Computed values

crystal & symmetry & case & functional & remark & γ$_{surf}$ [J m⁻²] \\
\hline
GaSr$_2$SbO$_6$ & I4/m & (103) face & r²SCAN+rVV10 & may be polar & 1.6 \\
Pb2PtO4 & Pbam & (210) surface & r²SCAN+rVV10 & - & 0.7 \\
In$_2$Ti$_2$C & P-3m1 & (0001) face & r²SCAN & - & 0.5 \\
Ti3CuN & Cmcm & (023) surface & r²SCAN & - & 2.3 \\
TaXe$_8$I$_7$F$_{56}$ & I4 & (101) face & r²SCAN+rVV10 & - & 0.1 \\
Ni$_{13}$Fe$_3$ & Im-3m & (110) face & r²SCAN & - & 2.6 \\
Ir$_3$Fe$_5$ & Cmmm & (221) face & r²SCAN & - & 2.5 \\
MoTaTi$_4$ & C2/m & (11-2) face & r²SCAN & - & 2.1 \\
Sc$_3$SiN$_2$ & P6$_3$/mmc & (10-10) face & r²SCAN & - & 1.4 \\
Sc2BiTe & Pbcm & (110) surface & GGA-PBEsol & - & 0.9 \\
La24In7SbO48 & Cm & (111) surface & r²SCAN & may be polar & 0.9 \\
BiInNb$_6$ & Pm-3 & (321) face & r²SCAN & - & 2.0 \\